formula, space group, theory, remark, result
beta-tin Si, I41/amd, PBEsol+D3, doubtful, extinction coefficient at 589 nm 5.791
CuCoF4, Immm, hybrid DFT (HSE06), -, net moment 0.2 μB per atom